Simulation summary

According to r2SCAN, Sr2ReO3N (space group Cmcm) has a D(EF) of 0.29 per eV per atom.

According to r2SCAN+U+rVV10, Cu2AsCl6 (space group C2/c) has a net magnetization of 0.11 μB per atom.

According to r2SCAN, HfNiAs (space group Pnma) has an unscreened Drude plasma frequency ħω_p of 2.87 eV, a lowest bare plasma energy over all polarisations of 2.50 eV, a lowest volume plasmon energy Ep of 20.28 eV, a total solar absorptance of an opaque surface of 49 %, a T_lum (film thickness 10 nm) of 25 % and a width of the energy range where the principal components of Re ε differ in sign of 0.00 eV.

At the r2SCAN+U level, Sr2CrO4 (space group Pnma) shows an enthalpy of formation of -2.77 eV/atom.

At the r2SCAN level, Y3IrGa3Si2 (space group P-62m) shows a D(EF) of 0.22 per eV per atom.

At the r2SCAN+rVV10 level, CrTeSe4 (space group P2/m) shows a number of electrons in occupied 3d states per Cr atom of 4.8, an occupied Cr 3d band centre relative to EF of -2.14 eV, a number of electrons in occupied 5s states per Te atom of 1.9, an occupied Te 5s band centre relative to EF of -12.04 eV, a number of electrons in occupied 5p states per Te atom of 3.2 and a number of electrons in occupied 4p states per Se atom of 4.4.

According to r2SCAN+rVV10, Tl3USn2S6 (space group C2/m) has a number of electrons in occupied 6s states per Tl atom of 1.9, a mean energy of the filled thallium 6s states measured from the valence band edge of -4.46 eV, a number of electrons in occupied 6p states per Tl atom of 0.9, a number of electrons in occupied 6d states per U atom of 2.7, a number of electrons in occupied 5f states per U atom of 2.8 and a mean energy of the filled uranium 5f states measured from the valence band edge of -0.97 eV.

At the r2SCAN level, Sc8CoPd2 (space group C2/m) shows a bare plasma frequency ωpl of 1.77 eV, a Fermi-surface rms average of vF of 1.64 ×10⁵ m/s, an electrical resistivity times electron MFP of 28.1 ×10⁻¹⁶ Ω m², a smallest principal plasma frequency of 1.48 eV, a highest plasma frequency ωp in any direction of 1.99 eV and a product of resistivity and electron mean free path along the most favourable axis of 22.2 ×10⁻¹⁶ Ω m².

According to r2SCAN, SrMg4Au5 (space group P4/mmm) has a spectral position of the reflectivity minimum of 630 nm and a reflectance at the local minimum of the reflection spectrum of 71 %.

According to r2SCAN+U, Mo2Si4O7(PO4)4 (space group P-1) has a stiffness matrix element C24 of 11.3 GPa, a stiffness matrix element C25 of -1.9 GPa, a stiffness matrix element C26 of -0.1 GPa, a stiffness matrix element C34 of 11.7 GPa, a stiffness matrix element C35 of -6.4 GPa and a stiffness matrix element C36 of -7.1 GPa.

According to r2SCAN, Sc12Mn5C15 (space group P-62m) has a saturation magnetization of 0.069 T and a P(EF) of -56 %.

At the r2SCAN+rVV10 shifted to the HSE06 gap level, C14H15N5S (space group P-1) shows a long-wavelength refractive index of 2.01, an electronic part of the relative permittivity (εel) of 4.02, an index of refraction n for 589 nm light of 2.33, an optical anisotropy Δn in the long-wavelength limit of 0.832, an optical anisotropy Δn (589 nm) of 1.487 and a direct absorption onset at α = 1 μm⁻¹ of 2.30 eV.